DFT results

vdW-DF-C09 gives a (100) thin film of TiCo$_2$Al (around 9 Å in thickness, indices relative to the ordered structure's axes, outermost Al exchanged for Mg) (remark: doubtful: the cells may be in different spin or electronic states, so their differences needn't come from the stated change) an electron work function of 3.4 eV.

DFT (r2SCAN) predicts that the VMo$_4$Ir$_5$(110) surface (P4/mmm, No. 123) (7.7 Å thick film) has an electron work function of 4.7 eV.

DFT (r2SCAN) predicts that the LuWO$_4$(010) surface (P2/c, No. 13) (11.0 Å thick film) has an electron work function of 3.5 eV.

r²SCAN+SOC gives the BaSrIn(110) surface (F$\bar{4}$3m, No. 216) (8.6 Å thick film) an electron work function of 2.7 eV.

DFT (r2SCAN) gives the Cu$_5$Al(10$\bar{1}$0) surface (P$\bar{6}$2m, No. 189) (15.3 Å thick film) an electron work function of 4.4 eV.

hybrid DFT (HSE06) predicts that a 2D sheet of Hf$_2$TaSSe$_5$ (remark: doubtful) has an electron work function of 4.9 eV.

DFT-PBEsol gives a (110) film of TaCuZn2 (about 8 Å thick, with Au for the outermost Cu) an electron work function of 4.6 eV.

DFT (r2SCAN) predicts that the (11-20) surface of Rh3Cu (P-6m2) (6.7 Å film) has an electron work function of 4.6 eV.

r²SCAN+rVV10 gives the Ti$_4$SnC$_2$Se(11$\bar{2}$0) surface (P$\bar{6}$m2, No. 187) (8.0 Å thick film) an electron work function of 3.9 eV.

DFT-PBEsol predicts that the (001) surface of Ba2Mg2ScBi4 (C2/m) (7.2 Å film) has an electron work function of 3.0 eV.

DFT-PBEsol gives the Hf$_3$RhAu$_2$Al$_3$(10$\bar{1}$0) surface (P$\bar{6}$2m, No. 189) (5.8 Å thick film) an electron work function of 3.7 eV.

DFT-PBEsol predicts that a (001) thin film of Au$_5$Ag$_6$Ga (approximately 12 Å in thickness, {110}-oriented in the parent tetragonal frame, cadmium in place of the outermost silver) (remark: doubtful) has an electron work function of 4.4 eV.

r²SCAN+SOC predicts that the V$_9$Mo$_2$(110) surface (C2/m, No. 12) (11.9 Å thick film) has an electron work function of 4.1 eV.

r²SCAN+rVV10 predicts that the TiMoN(110) surface (I4$_1$md, No. 109) (5.9 Å thick film) has an electron work function of 3.6 eV.

DFT (r2SCAN) predicts that the V$_5$Pd(100) surface (C2/m, No. 12) (13.3 Å thick film) has an electron work function of 4.0 eV.

DFT (LDA) predicts that the (001) surface of ZrB12 (Fm-3m) (7.4 Å film) has an electron work function of 5.6 eV.

DFT (LDA) predicts that a 2D sheet of Hf$_2$TaS$_3$Te$_3$ (Cm, No. 8) (1L) (remark: doubtful) has an electron work function of 4.8 eV.

DFT (r2SCAN) predicts that the VRuO$_3$(010) surface (P$\bar{1}$, No. 2) (12.7 Å thick film) (remark: doubtful) has an electron work function of 4.4 eV.

rev-vdW-DF2 predicts that the (11-20) surface of Sc2InS (R3m) (7.0 Å film) has an electron work function of 3.3 eV.

optB88-vdW gives a (010) thin film of Co$_5$Pt$_6$Cu (approximately 11 Å in thickness, {110}-oriented in the parent tetragonal frame, iridium in place of the outermost cobalt) an electron work function of 5.7 eV.

DFT-PBEsol gives the (11-20) surface of La2CoMnO6 (R-3) (8.2 Å film) an electron work function of 4.6 eV.

DFT-PBEsol gives the MoPd$_2$(001) surface (Cmcm, No. 63) (11.1 Å thick film) an electron work function of 5.1 eV.

DFT (r2SCAN) predicts that the Sc$_2$Au$_4$ZnGa(10$\bar{1}$0) surface (R$\bar{3}$m, No. 166) (6.6 Å thick film) has an electron work function of 4.0 eV.

DFT (LDA) predicts that the Ir$_3$Co(11$\bar{2}$0) surface (R$\bar{3}$m, No. 166) (8.0 Å thick film) has an electron work function of 5.1 eV.